Calculated properties

Calculations on hexagonal Pt2B(10-10)/orthorhombic GeS(100) with r2SCAN+rVV10 yield a shortest interatomic distance across the interface of 2.18 Å and an interface dipole of 1.12 eV.
Calculations on fcc Au(111)/orthorhombic Ag2O3(010), lattice match 2 with r2SCAN+rVV10 yield a shortest interatomic distance across the interface of 2.08 Å and an interface dipole of -1.39 eV.
With r2SCAN+rVV10, we obtain for P4/nmm SrTiN2(001) on Fd-3m Si(100) a shortest interatomic distance across the interface of 1.75 Å and an interface dipole of -3.55 eV.
Calculations on hexagonal Hf2S(0001)/rhombohedral GeSb2Te4(0001) with r2SCAN+rVV10 yield a shortest interatomic distance across the interface of 2.75 Å and an interface dipole of 0.296 eV.
Calculations on rutile RuO2(100)/β-Zr2N2S(0001) with r2SCAN+rVV10 yield a shortest interatomic distance across the interface of 1.97 Å and an interface dipole of 0.674 eV.
With r2SCAN+rVV10, we obtain for A15 Nb3Au(100)/orthorhombic CaTiO3(010) a shortest interatomic distance across the interface of 2.15 Å and an interface dipole of 0.0306 eV.
Calculations on fcc Cu(110)/cubic Tm2O3(110) with r2SCAN+rVV10 yield a shortest interatomic distance across the interface of 1.92 Å and an interface dipole of 2.07 eV.
Calculations on orthorhombic ScSi(001)/monoclinic HfO2(111), lattice match 2 with r2SCAN+rVV10 yield a shortest interatomic distance across the interface of 1.78 Å and an interface dipole of 0.343 eV.
With r2SCAN+rVV10, we obtain for tetragonal Ni2B(110)/chalcopyrite AgGaTe2(110) a shortest interatomic distance across the interface of 2.27 Å and an interface dipole of 0.115 eV.
With r2SCAN+rVV10, we obtain for hexagonal AlB2(0001)/tetragonal Zr3GeO8(101), lattice match 2 a shortest interatomic distance across the interface of 1.84 Å and an interface dipole of 1.63 eV.
Calculations on fcc Au(111)/hexagonal CuAlO2(11-20), lattice match 2 with r2SCAN+rVV10 yield a shortest interatomic distance across the interface of 2.58 Å and an interface dipole of 0.764 eV.
Calculations on P6222 NbSi2(10-11) on I41/a SrZnF4(112) with r2SCAN+rVV10 yield a shortest interatomic distance across the interface of 1.79 Å and an interface dipole of 0.339 eV.